Calculated properties

compound & case & functional & remark & IR intensity per cell with the field normal to the surface [km/mol] \\
\hline
α-cristobalite SiO2(101) with 4.9 single silanols per nm² & band of the Si-O stretch of O bonded to B and Si (mixed with the bend of OH bonded to Si; bend of OH bonded to B; the higher in wavenumber of 2 such; one mode per cell) at the reacting site after the step B-O-H* + Hf(NMe2)4 → B-O-Hf(NMe2)3* + HNMe2 (earlier: BCl3 binds at O-H and loses Cl as HCl, then H2O replaces the grafted group's Cl with OH, releasing HCl (twice)), 1.6 nm² cell & r2SCAN+rVV10 & not checked against measurements; the product may have lower forms & 26 \\